PBE predicts that F substituting for O (FO) (next to 3 Mn) in Bi1 Mn3 O8 in R-3m (1 out of 16) has a lattice constant a of 5.758 Å, a lattice constant c of 16.88 Å and a mean distance from the doped site to its 3 nearest neighbours of 2.063 Å.
LDA gives In substituting for Pb (InPb) in O3 Pb1 Ti1 in Pm (1 out of 6) (remark: doubtful: it includes the strain energy of another functional's geometry) a substitution energy of 0.92 eV.
PBE+D3(BJ) gives a (11-20) slab of ordered AlAs0.25Sb0.75 in R3m (film thickness 6.4 Å) an ionization potential of 5.03 eV.
PBEsol gives Al4N3P in P3m1 a density of states within about 0.4 eV of the Fermi level of 0.076 states/eV per atom.
HSE06 predicts that K1 Ni1 O2 Rb1 in Cmcm has a largest spin moment on one atom of 1.414 μB.
PBE predicts that Cd1 Te6 Zn5 in P1 has a calculated widest gap near the Fermi level of 1.014 eV and a calculated gap between filled and empty levels of 1.014 eV.
r2SCAN predicts that Si substituting for As (SiAs) in Ag1 As1 Ba1 in P63/mmc (1 out of 8) (remark: doubtful) has a net spin moment of the cell of 0.462 μB and a largest spin moment on one atom of 0.041 μB.
PBE+SOC predicts that a (11-20) slab of Al1 Ir1 in R-3m (film thickness 7.0 Å) has a calculated band gap of 0.00 eV.
MS2 predicts that a 2D slab of ordered W0.5Mo0.5O3 in Amm2 (number of layers: 1) (remark: doubtful) has an ionization potential of 8.81 eV.
revPBE gives a (11-20) slab of ordered Hg0.5Zn0.5Te in R3m (film thickness 6.8 Å) an ionization potential of 5.06 eV.
PBE0@PBE predicts that a (110) slab of ordered RbCl0.5Br0.5 in P4/mmm (film thickness 14.5 Å) has a calculated band gap of 5.79 eV.
optB88-vdW gives Ba4 Hf1 O12 Sn2 Zr1 in I4/mmm (remark: doubtful) a hole mass (harmonic mean over directions) of 1.288 m_e.
PBEsol predicts that a (0001) slab of hcp Ag in P63/mmc (film thickness 4.7 Å) has a density of states within about 0.2 eV of the Fermi level of 0.300 states/eV per atom.
MACE-MPA-0 (machine-learned potential) predicts that a (010) slab of As1 In3 Sb2 in Imm2 (film thickness 6.8 Å) has a surface energy of 0.38 J/m².
r2SCAN predicts that a (10-10) slab of Mn1 Ni1 in R-3m (film thickness 6.3 Å) (remark: doubtful) has a surface energy of 3.02 J/m².
PBEsol gives a neutral N vacancy (next to 6 Nb) in TaNbN2 in P-3m1 (32-atom cell) a mean outward shift of the defect site's first shell of neighbours of -0.008 Å and a largest shift of a host atom of 0.029 Å.
LAK predicts that NaLiTaNbO6 in R3 (remark: doubtful: it includes the strain energy of another functional's geometry) has an energy of mixing from Li2TaNbO6 and Na2TaNbO6 in the R3 structure of 14.87 meV/atom.
PBE predicts that a (11-20) slab of Al1 As1 In1 P1 in P3m1 (film thickness 8.2 Å) has an ionization potential of 5.30 eV.
LDA gives a (0001)-cut slab of Al2 O3 (thickness ≈ 13 Å) an electron affinity of 1.97 eV.
vdW-DF2 predicts that vanadium substituting for Cr in Cr1 O3 in Ama2 (1 out of 8) has a net spin moment of the cell of 1 μB and a largest spin moment on one atom of 0.638 μB.
PBEsol gives L11 PtCu in R-3m a density of states within about 0.4 eV of the Fermi level of 0.528 states/eV per atom.
PBE predicts that the (100) surface of FeCoPd in I4mm (7.0 Å film) has a density of states within about 0.2 eV of the Fermi level of 0.942 states/eV per atom, a spin polarisation near the Fermi level of -64.64 % and a largest spin moment on one atom of 3.019 μB.
MACE-MPA-0 (machine-learned potential) gives As substituting for Si (next to 3 Si and 1 Sn) in SnSi3 in R3m (under +3% of biaxial strain in the (0001) plane ({111} on the underlying cubic axes), 1 in 21) a substitution energy of -0.11 eV.
r2SCAN+D3(BJ) predicts that a (100) slab of Al1 As3 In4 P2 in I-4m2 (film thickness 8.4 Å) has an ionization potential of 5.31 eV.